Within r2SCAN meta-GGA, WHfSi2O8 [Imm2, No. 44] (+1% biaxial strain in the (001) plane) is found to have a ΔE vs. the undeformed cell of 2.562 meV atom⁻¹ and a direction-averaged in-plane stress σip (positive for tension) of 4.529 GPa. Within SevenNet-0+D3(BJ) (machine-learned potential), the sodium tantalum niobium oxide Na2TaNbO6 [R3, No. 146] (+3% biaxial strain in the (0001) plane, other dimensions held) is found to have a ΔE vs. the undeformed cell of 18.08 meV atom⁻¹ and a direction-averaged in-plane stress σip (positive for tension) of 7.321 GPa. gray Se (+1% biaxial strain in the (0001) plane) was studied in MACE-MPA-0+D3(BJ) (machine-learned potential), where its ΔE vs. the undeformed cell equals 0.433 meV atom⁻¹ and its direction-averaged in-plane stress σip (positive for tension) equals 0.239 GPa. Within MEAM (force field), hcp Cu (+3% biaxial strain in the (11-20) plane, other dimensions held) is found to have a ΔE vs. the undeformed cell of 19.45 meV atom⁻¹ and a direction-averaged in-plane stress σip (positive for tension) of 8.157 GPa. Within Stillinger-Weber (force field), zincblende CdS [F-43m, No. 216] (-1.5% uniaxial strain along [001]) is found to have a ΔE vs. the undeformed cell of 1.556 meV atom⁻¹ and a uniaxial stress (tension positive) of -1.332 GPa. Within PET-MAD-S 1.6 (machine-learned potential), the lithium lutetium aluminum selenide LiLu4AlSe8 [F-43m, No. 216] (+2.4% biaxial strain in the (110) plane) is found to have a ΔE vs. the undeformed cell of 8.725 meV atom⁻¹ and a direction-averaged in-plane stress σip (positive for tension) of 2.280 GPa. Li2SrNb2O7 [Cmcm] (+0.75% biaxial strain in the (001) plane) was studied in PET-OMat-S (machine-learned potential), where its ΔE vs. the undeformed cell equals 0.955 meV atom⁻¹ and its direction-averaged in-plane stress σip (positive for tension) equals 1.577 GPa. KMgH3 [Pm-3m] (+0.75% biaxial strain in the (001) plane) was studied in DFT (PBEsol), where its ΔE vs. the undeformed cell equals 0.172 meV atom⁻¹ and its direction-averaged in-plane stress σip (positive for tension) equals 0.602 GPa.